Computed values

DFT (r2SCAN) predicts that As2 Rh2 Sr1 [P3221, no. 154] has a softest optical mode frequency at q = 0 (negative if unstable) of 85.16 cm⁻¹.
hybrid DFT (HSE06) gives InAl4N2As3 [I-4m2] an enthalpy of formation of -0.49 eV/atom.
DFT (PBEsol) gives Cd1 Li2 Se2 Sn1 Te2 [C2, no. 5] (remark: without LO-TO splitting) a highest-frequency Γ mode without LO–TO splitting of 365 cm⁻¹.
MS0 predicts that Mo3 N4 Nb3 [P4mm, no. 99] has a calculated VBM–CBM gap of 0.00 eV.
DFT (r2SCAN) gives Ca3ZnAg2 [P4/mmm] an electrical resistivity at 300 K of 17.1 μΩ·cm.
DFT (r2SCAN) predicts that Bi1 O5 Ta1 [C2/c, no. 15] has a mean electronic dielectric constant ε∞ of 3.939 and a long-wavelength index of refraction (isotropic average) of 1.985.
DFT-LDA gives TiSn3Se8 [P2/m] a density of states within about 0.4 eV of the Fermi energy of 0.324 states/eV per atom.
HISS+SOC predicts that K2NaTa3O9 [P-3m1] has a cell volume per atom of 12.4 Å3/atom.
DFT (r2SCAN) gives Al1 Pt1 Zn2 [Pmmn, no. 59] an electron-phonon coupling constant λ of 0.401 and an electron mean free path λ (300 K) of 10.90 nm.
DFT (PBEsol) gives Ir5 Ru1 [Cmmm, no. 65] (+1% isotropic strain within the (001) plane) a cell volume per atom of 14.1 Å3/atom.
GFN1-xTB (tight binding) gives GeSi11 [Pmm2] an electron effective mass m* of 0.37 m0.
DFT-LDA predicts that Mo3S5Te [P31m] has an enthalpy of formation of -0.74 eV/atom.
N12 gives Al1 Cu1 Ir1 Pd1 [F-43m, no. 216] (remark: without LO-TO splitting) a highest-frequency Γ mode without LO–TO splitting of 277 cm⁻¹.
hybrid DFT (HSE06) predicts that SnS2 (tin disulfide) [Fd-3m, no. 227] has a calculated VBM–CBM gap of 2.15 eV. Experiment gives SnS2 (CdI2 type, berndtite, P-3m1) a band gap of 2.2 eV.
hybrid DFT (HSE06) gives AgGa4AlSe8 [P-42m] a cell volume per atom of 25.3 Å3/atom.
PET-MAD-S 1.6 (machine-learned potential) gives Al1 Ca2 Ir2 Si1 [P4mm, no. 99] an elastic tensor component C44 of 36.00 GPa, a Poisson's ratio from the Hill-averaged bulk and shear moduli of 0.181, a longitudinal acoustic velocity (polycrystalline average) of 4.192 km s⁻¹, a S-wave velocity of the polycrystalline material of 2.617 km s⁻¹ and a θD from elastic constants of 310.3 K.
PET-MAD-S 1.6 (machine-learned potential) predicts that Mo1 Ta5 [Cmmm, no. 65] has a G_Hill of 55.04 GPa, a VRH-averaged elastic modulus E of 147.4 GPa, a Poisson's ratio from the Hill-averaged bulk and shear moduli of 0.339, a longitudinal acoustic velocity (polycrystalline average) of 3.804 km s⁻¹, a S-wave velocity of the polycrystalline material of 1.877 km s⁻¹ and a θD from elastic constants of 240.6 K.
HISS predicts that Hg2 Pb3 S1 Se4 [R3m, no. 160] (remark: doubtful) has a harmonic average of the effective mass of holes over crystal directions of 0.623 m0.
DFT (r2SCAN) gives Hg1 Mg2 S1 Te2 [Imm2, no. 44] a cell volume per atom of 30.5 Å3/atom.
DFT (PBEsol) gives Ba1 Ca4 Cd1 [P4/mmm, no. 123] (+1.5% isotropic strain within the (001) plane) a softest optical mode frequency at q = 0 (negative if unstable) of 39.82 cm⁻¹.
HSE03 gives Ag2 La1 Mg2 [I4/mmm, no. 139] a density of states within about 0.2 eV of the Fermi energy of 0.640 states/eV per atom.
DFT (PBEsol) predicts that Ni2In-type Fe2Ge (remark: without LO-TO splitting) has a highest-frequency Γ mode without LO–TO splitting of 301 cm⁻¹.
PET-OMAD-S (machine-learned potential) predicts that Sc5In3N8 [Pmmm] has an enthalpy of formation of -1.20 eV/atom.
hybrid DFT (HSE06) predicts that YSi2 [C2/m] has a calculated VBM–CBM gap of 0.00 eV. Experiment gives YSi2 (phase not stated) a band gap of 0 eV (metallic, no gap).